* LuAl (space group #221), -0.8% uniaxial deformation along [001]: r2SCAN ρ 7.884 g/cm³, avg. NN distance r<sub>NN</sub> 3.023 Å, shortest center-to-vertex distance in the Al coordination polyhedron 3.023 Å, longest Al–X distance (X = first-shell neighbor) 3.023 Å, mean transverse normal strain 0.326 %
* ordered SnS<sub>0.2</sub>Se<sub>0.4</sub>Te<sub>0.4</sub> (space group #160): PBEsol ρ 6.268 g/cm³, avg. NN distance r<sub>NN</sub> 2.994 Å, length of lattice vector a 4.278 Å, c 52.09 Å, average Sn-site bond length (6 nearest neighbors) 3.022 Å
* Rb<sub>3</sub>VO<sub>4</sub> (space group #215): r2SCAN ρ 3.403 g/cm³, avg. NN distance r<sub>NN</sub> 2.121 Å, length of lattice vector a 5.659 Å, average Rb-site bond length (4 nearest neighbors) 2.776 Å
* Al4PAsSb2 (space group P-4m2): r2SCAN ρ 3.744 g/cm³, avg. NN distance r<sub>NN</sub> 2.507 Å, length of lattice vector a 4.153 Å, c 11.76 Å, average Al-site bond length (4 nearest neighbors) 2.547 Å
* Y<sub>6</sub>Al<sub>2</sub>C (space group #225): r2SCAN ρ 4.357 g/cm³, avg. NN distance r<sub>NN</sub> 2.618 Å, length of lattice vector a 9.704 Å, average C-site bond length (6 nearest neighbors) 2.386 Å
* ZnAlPS (space group #160): r2SCAN ρ 3.220 g/cm³, avg. NN distance r<sub>NN</sub> 2.320 Å, length of lattice vector a 3.846 Å, c 18.77 Å, average Al-site bond length (4 nearest neighbors) 2.336 Å
* RbHS (space group #63), under 4.5 GPa: r2SCAN ρ 3.237 g/cm³, avg. NN distance r<sub>NN</sub> 1.850 Å, shortest center-to-vertex distance in the Rb coordination polyhedron 2.871 Å, longest Rb–X distance (X = first-shell neighbor) 3.394 Å, relative change in volume ΔV/V<sub>0</sub> -21.99 %
* TiNb<sub>2</sub>Cr (space group #123): r2SCAN ρ 7.361 g/cm³, avg. NN distance r<sub>NN</sub> 2.714 Å, length of lattice vector a 3.109 Å, c 6.669 Å, average Nb-site bond length (13 nearest neighbors) 2.888 Å
* Sn2CuIn (space group P4/mmm): r2SCAN ρ 7.614 g/cm³, avg. NN distance r<sub>NN</sub> 3.143 Å, length of lattice vector a 4.602 Å, c 4.281 Å, average Sn-site bond length (12 nearest neighbors) 3.180 Å
* K5NaO2S (space group Cm): PBEsol ρ 1.889 g/cm³, avg. NN distance r<sub>NN</sub> 2.489 Å, length of lattice vector a 6.860 Å, cell length b 11.38 Å, c 6.386 Å, angle between the a and c axes of the conventional cell 94.70 deg
* Nb<sub>2</sub>Se<sub>5</sub> (space group #12): PBEsol (remark: doubtful) ρ 4.621 g/cm³, cell length b 4.796 Å, c 5.787 Å
* Pb<sub>2</sub>Ga<sub>2</sub>O<sub>5</sub> (space group #46): PBEsol ρ 8.620 g/cm³, avg. NN distance r<sub>NN</sub> 2.035 Å, length of lattice vector a 14.85 Å, cell length b 5.810 Å, c 5.661 Å, average distance between Pb and its 7 nearest neighbours 2.602 Å
* NiCoSe2 (space group R-3m): r2SCAN ρ 6.336 g/cm³, avg. NN distance r<sub>NN</sub> 2.277 Å, length of lattice vector a 3.441 Å, c 21.13 Å, average Se-site bond length (4 nearest neighbors) 2.332 Å
* BeAl<sub>2</sub>SiAs<sub>4</sub> (space group #121): r2SCAN ρ 3.874 g/cm³, avg. NN distance r<sub>NN</sub> 2.343 Å, length of lattice vector a 5.504 Å, c 11.06 Å, average As-site bond length (4 nearest neighbors) 2.388 Å
* Pd6CuAu2Zn3 (space group Cmmm): PBEsol ρ 12.50 g/cm³, avg. NN distance r<sub>NN</sub> 2.611 Å, length of lattice vector a 4.081 Å, cell length b 12.28 Å, c 6.850 Å, average distance between Au and its 12 nearest neighbours 2.807 Å
* LaRhTe (space group #216): r2SCAN ρ 8.011 g/cm³, avg. NN distance r<sub>NN</sub> 2.919 Å, length of lattice vector a 6.741 Å, average La-site bond length (4 nearest neighbors) 2.919 Å
* ordered Zn<sub>0.2</sub>Hg<sub>0.8</sub>S<sub>0.2</sub>Te<sub>0.8</sub> (space group #44): r2SCAN ρ 7.336 g/cm³, avg. NN distance r<sub>NN</sub> 2.718 Å, length of lattice vector a 4.470 Å, cell length b 4.512 Å, c 31.65 Å, average Zn-site bond length (4 nearest neighbors) 2.566 Å
* Ti<sub>4</sub>CSb<sub>2</sub>P (space group #164): r2SCAN ρ 6.054 g/cm³, avg. NN distance r<sub>NN</sub> 2.438 Å, length of lattice vector a 3.408 Å, c 13.03 Å, average Ti-site bond length (3 nearest neighbors) 2.314 Å
* HfZr<sub>2</sub>S<sub>6</sub> (space group #162): r²SCAN+D3(BJ) ρ 4.516 g/cm³, avg. NN distance r<sub>NN</sub> 2.546 Å, length of lattice vector a 6.334 Å, c 5.855 Å, average Zr-site bond length (6 nearest neighbors) 2.563 Å
* Sc4Ag4AlIn3 (space group Imm2): r2SCAN ρ 6.683 g/cm³, avg. NN distance r<sub>NN</sub> 2.805 Å, length of lattice vector a 4.669 Å, cell length b 12.91 Å, c 8.104 Å, average distance between In and its 3 nearest neighbours 2.721 Å
* TlInPBi (space group Cc): r2SCAN ρ 7.128 g/cm³, avg. NN distance r<sub>NN</sub> 2.681 Å, length of lattice vector a 9.086 Å, cell length b 9.078 Å, c 7.764 Å, angle between the a and c axes of the conventional cell 125.5 deg
* MgSc3Fe2 (space group P4/mmm): r2SCAN ρ 4.209 g/cm³, avg. NN distance r<sub>NN</sub> 2.734 Å, average distance between Fe and its 8 nearest neighbours 2.684 Å
* In<sub>5</sub>AlSb<sub>6</sub> (space group #156): r2SCAN ρ 5.388 g/cm³, avg. NN distance r<sub>NN</sub> 2.793 Å, length of lattice vector a 4.575 Å, c 22.64 Å, average Sb-site bond length (4 nearest neighbors) 2.812 Å
* ordered Sn<sub>0.5</sub>Si<sub>0.5</sub>S<sub>0.5</sub>Se<sub>1.5</sub> (space group #156): r²SCAN+D3(BJ) ρ 4.990 g/cm³, avg. NN distance r<sub>NN</sub> 2.547 Å, length of lattice vector a 3.607 Å, c 12.28 Å, average Si-site bond length (6 nearest neighbors) 2.506 Å
* Pb<sub>4</sub>SnS<sub>5</sub> (space group #166): HSE06 ρ 7.028 g/cm³, avg. NN distance r<sub>NN</sub> 2.962 Å, length of lattice vector a 4.199 Å, c 51.43 Å, average S-site bond length (6 nearest neighbors) 2.969 Å
* SrCaMgAsP (space group Cmc21): r2SCAN ρ 3.341 g/cm³, avg. NN distance r<sub>NN</sub> 2.790 Å, length of lattice vector a 4.339 Å, cell length b 16.95 Å, c 6.972 Å, average P-site bond length (8 nearest neighbors) 2.970 Å
* Ag4Ni (space group Fmmm): PBEsol ρ 10.61 g/cm³, avg. NN distance r<sub>NN</sub> 2.710 Å, average distance between Ni and its 12 nearest neighbours 2.696 Å
* GeSn<sub>8</sub>C (space group #160): r2SCAN ρ 5.693 g/cm³, avg. NN distance r<sub>NN</sub> 2.602 Å, length of lattice vector a 4.380 Å, c 54.48 Å, mean radius of the first coordination shell around the tin site 2.730 Å
* Hg4BeSe2Te3 (space group Imm2): r2SCAN ρ 7.438 g/cm³, avg. NN distance r<sub>NN</sub> 2.663 Å, length of lattice vector a 4.348 Å, cell length b 4.381 Å, c 31.69 Å, average Be-site bond length (4 nearest neighbors) 2.464 Å
* V<sub>2</sub>Ni<sub>5</sub>Pd (space group #139): r2SCAN ρ 8.944 g/cm³, avg. NN distance r<sub>NN</sub> 2.539 Å, length of lattice vector a 5.108 Å, c 7.141 Å, average distance between Pd and its 12 nearest neighbours 2.544 Å, average distance between Ni and its 12 nearest neighbours 2.544 Å
* CaPd<sub>3</sub>ZnAl (space group #10): r2SCAN ρ 7.137 g/cm³, avg. NN distance r<sub>NN</sub> 2.641 Å, length of lattice vector a 5.275 Å, cell length b 4.258 Å, c 5.302 Å, angle between the a and c axes of the conventional cell 118.0 deg
* CSi<sub>5</sub> (space group #10): r2SCAN ρ 2.551 g/cm³, avg. NN distance r<sub>NN</sub> 2.085 Å, length of lattice vector a 5.071 Å, cell length b 3.567 Å, c 10.97 Å, angle between the a and c axes of the conventional cell 90.53 deg